{"compound": "MoWIr4Cd2", "space_group": "P4/mmm", "method": "DFT-r2SCAN", "volume [Å³ per atom]": 15.8}
{"compound": "sodium gold carbide (NaAuC₂)", "space_group": "P4/mmm", "system": "(001) biaxial strain, ε = -1%", "method": "DFT-HSE06", "volume [Å³ per atom]": 18.4}
{"compound": "intermetallic Pt₃Cu₄", "space_group": "R3m", "system": "pressurized to 6 GPa", "method": "DFT-r2SCAN", "volume [Å³ per atom]": 13.1}
{"compound": "MgZnSe2", "space_group": "R3m", "method": "PET-MAD-S 1.6+D3(BJ) (machine-learned potential)", "volume [Å³ per atom]": 24.1}